{"compound": "Al₂O₃ (amorphous, 7.2 surface OH per nm²)", "system": "intact adsorbed AlMe3, coverage 0.90 × 10¹⁴ cm⁻²", "method": "r2SCAN on r2SCAN+rVV10 geometries", "remark": "one small patch, and a learned potential made the glass; the surface is metastable, as it has a lower form; at best metastable, as a reacted form is lower; a bond of the surface opens", "adsorption-induced vacuum level shift ΔE_vac (relative to the surface without adsorbate) [eV]": 0.69}
{"compound": "(101̄0)-oriented AlN whose outermost Al atoms each carry one NH₂ and whose outermost N atoms each carry one H", "system": "reacted HF (split into F (with no bond to the surface) and H (on N)), coverage 1.08 × 10¹⁴ cm⁻²", "method": "r2SCAN on r2SCAN+rVV10 geometries", "remark": "other products may be lower", "adsorption-induced vacuum level shift ΔE_vac (relative to the surface without adsorbate) [eV]": 0.39}
{"compound": "HfO₂ (amorphous, 6.7 surface OH per nm²)", "system": "intact adsorbed HCOOH, coverage 0.84 × 10¹⁴ cm⁻²", "method": "r2SCAN on r2SCAN+rVV10 geometries", "remark": "one small patch, and a learned potential made the glass; at best metastable, as a reacted form is lower", "adsorption-induced vacuum level shift ΔE_vac (relative to the surface without adsorbate) [eV]": -0.11}
{"compound": "hydroxyl-covered monoclinic ZrO₂(1̄11) with a bridging OH density of 4.5 × 10¹⁴ cm⁻²", "system": "intact adsorbed hexafluoroacetylacetone (enol), coverage 0.75 × 10¹⁴ cm⁻²", "method": "r2SCAN on r2SCAN+rVV10 geometries", "remark": "at best metastable, as a reacted form is lower; a bond of the surface opens", "adsorption-induced vacuum level shift ΔE_vac (relative to the surface without adsorbate) [eV]": 0.49}
{"compound": "(101)-oriented α-cristobalite SiO₂ with a single-silanol surface concentration of 4.9 × 10¹⁴ cm⁻²", "system": "reacted Sb(NMe2)3 (turned into C6H19N3Sb (with H from the slab, on O)), coverage 0.61 × 10¹⁴ cm⁻²", "method": "r2SCAN on r2SCAN+rVV10 geometries", "remark": "other products may be lower", "adsorption-induced vacuum level shift ΔE_vac (relative to the surface without adsorbate) [eV]": -0.84}
{"compound": "Si(100)-(2×1), with one Cl on each dimer atom", "system": "reacted CF2 (inserted into a surface Si-Si bond), coverage 0.85 per nm²", "method": "r2SCAN on r2SCAN+rVV10 geometries", "remark": "other products may be lower", "adsorption-induced vacuum level shift ΔE_vac (relative to the surface without adsorbate) [eV]": 0.14}
{"compound": "β-Si₃N₄(0001) slab terminated by 6.0 NH₂ and 6.0 NH per square nanometer of surface", "system": "reacted HI (split into I (with no bond to the surface) and H (on N)), coverage 0.67 × 10¹⁴ cm⁻²", "method": "r2SCAN on r2SCAN+rVV10 geometries", "remark": "other products may be lower", "adsorption-induced vacuum level shift ΔE_vac (relative to the surface without adsorbate) [eV]": 1.51}
{"compound": "H-terminated Si₀.₅Ge₀.₅(100)-(2×1) (one H per dimer atom)", "system": "reacted N2O (split into N2 (with no bond to the surface) and O (on Si)), coverage 0.82 × 10¹⁴ cm⁻²", "method": "r2SCAN on r2SCAN+rVV10 geometries", "remark": "one random arrangement of the alloy; other products may be lower", "adsorption-induced vacuum level shift ΔE_vac (relative to the surface without adsorbate) [eV]": 0.06}
{"compound": "InGaZnO₄ (amorphous, 6.9 surface OH per nm²)", "system": "adsorbed product of the step O-H* + Si2Cl6 → O-Si(SiCl3)Cl2* + HCl (SiCl3 = trichlorosilyl), coverage 0.86 × 10¹⁴ cm⁻²", "method": "r2SCAN on r2SCAN+rVV10 geometries", "remark": "one small patch, and a learned potential made the glass; the surface is metastable, as it has a lower form; the product may have lower forms", "adsorption-induced vacuum level shift ΔE_vac (relative to the surface without adsorbate) [eV]": 0.37}
{"compound": "pristine p(2×2)-reconstructed Ge(100) with buckled dimers", "system": "reacted Si2H6 (split into 2 × SiH3 (on Ge)), coverage 0.78 × 10¹⁴ cm⁻²", "method": "r2SCAN on r2SCAN+rVV10 geometries", "remark": "other products may be lower", "adsorption-induced vacuum level shift ΔE_vac (relative to the surface without adsorbate) [eV]": -0.06}
{"compound": "bare GaAs (110) substrate", "system": "adsorbed product of the step SiMe3(NMe2) → SiMe3* + NMe2*, coverage 0.74 × 10¹⁴ cm⁻²", "method": "r2SCAN on r2SCAN+rVV10 geometries", "remark": "the product may have lower forms", "adsorption-induced vacuum level shift ΔE_vac (relative to the surface without adsorbate) [eV]": -0.48}
{"compound": "hydroxylated wurtzite ZnO(0001), with 5.6 bridging OH per nm²", "system": "intact adsorbed acetic acid, coverage 0.92 per nm²", "method": "r2SCAN on r2SCAN+rVV10 geometries", "remark": "the slab has an unscreened polarization field; at best metastable, as a reacted form is lower; a bond of the surface opens", "adsorption-induced vacuum level shift ΔE_vac (relative to the surface without adsorbate) [eV]": 1.03}
{"compound": "bare anatase TiO2(101)", "system": "adsorbed product of the step HfCl4 → HfCl3* + Cl*, coverage 0.86 per nm²", "method": "r2SCAN on r2SCAN+rVV10 geometries", "remark": "the product may have lower forms", "adsorption-induced vacuum level shift ΔE_vac (relative to the surface without adsorbate) [eV]": 0.90}